DFT results

With rVV10, we obtain for B4N2AsP (P1) an average DOS within approximately ±0.4 eV of the Fermi level of 0.126 states/eV per atom.
Calculations on Zr substituting for Ti (site 3 of 3) in VTi3Si4 (Pmmm) (1 in 12) with DFT-PBEsol yield an average DOS within approximately ±0.4 eV of the Fermi level of 0.643 states/eV per atom.
Calculations on P substituting for Se (site 1 of 4) in NbW3Se8 (Pmm2) (12.5% P) with optB88-vdW yield an average DOS within approximately ±0.4 eV of the Fermi level of 0.474 states/eV per atom.
With PBE+U, we obtain for Fe (I4/mmm) an average DOS within approximately ±0.4 eV of the Fermi level of 0.611 states/eV per atom and a largest local spin magnetic moment μ_spin of 2.978 μ_B. Experiment gives Fe (γ (fcc), Fm-3m) an ordered moment of 0.7 μB (for Fe, approximate, metastable γ-Fe at low temperature).
With PBE+D3(BJ), we obtain for 1T-TiS2 (P-3m1, trigonal) (under +3% of biaxial strain in the (0001) plane) an average DOS within approximately ±0.4 eV of the Fermi level of 0.206 states/eV per atom.
Calculations on a zirconium substitutional on hafnium (Zr_{Hf}) (site 2 of 4) in rhombohedral Hf4N3 (R3m, rhombohedral) (25% Zr) with rev-vdW-DF2 (remark: doubtful) yield an average DOS within approximately ±0.4 eV of the Fermi level of 0.453 states/eV per atom.
With DFT-r2SCAN, we obtain for Zr2As3P (Pm) an average DOS within approximately ±0.4 eV of the Fermi level of 0.161 states/eV per atom.
Calculations on Cl substituting for Se (next to 1 Mo and 2 Ta) in a sheet of TaMoSe4 (1 in 24) with DFT-r2SCAN yield an average DOS within approximately ±0.4 eV of the Fermi level of 0.408 states/eV per atom.